First-principles data

At the r²SCAN+D3(BJ)-ATM level, orthorhombic Cd₅SSe₄ (100) (Imm2) (4.3 Å thick layer) (remark: doubtful: it includes the strain energy of another functional's geometry) shows a γ_surf of 0.41 J/m². According to GGA-PBE, TiN (001) (6.4 Å thick layer) has a γ_surf of 1.24 J/m². According to LDA, orthorhombic Ca₂GaSn (010) (Amm2) (6.8 Å thick layer) (remark: doubtful: it includes the strain energy of another functional's geometry) has a γ_surf of 0.97 J/m². According to PET-OMat-S (machine-learned potential), the (110) surface of cristobalite-like GeSe2 (I-42d) (8.1 Å film) has a γ_surf of 0.39 J/m². At the PET-OMAD-S (machine-learned potential) level, trigonal PdPtTe₂ (112̄0) (P3̄m1) (4.2 Å thick layer) shows a γ_surf of 0.53 J/m². At the MEAM (force field) level, cubic Co₃Mn (111) (Pm3̄m) (3.9 Å thick layer) shows a γ_surf of 1.72 J/m². According to PET-OMAD-S (machine-learned potential), the (010) surface of TiPtSi2 (P21/m) (7.4 Å film) has a γ_surf of 1.83 J/m². At the MEAM (force field) level, monoclinic NiCu (100) (C2/m) (12.1 Å thick layer) shows a γ_surf of 1.33 J/m². According to GGA-PBEsol, the (100) surface of FeCoB2 (Pmn21) (7.5 Å film) has a γ_surf of 3.41 J/m². According to LDA, the (001) surface of TiAl2 (I41/amd) (12.0 Å film) has a γ_surf of 1.85 J/m². At the GGA-PBEsol level, WC-type NbN (112̄0) (10.3 Å thick layer) shows a γ_surf of 3.21 J/m². According to r²SCAN, orthorhombic PdSi (010) (5.2 Å thick layer) (remark: doubtful: it includes the strain energy of another functional's geometry) has a γ_surf of 1.42 J/m².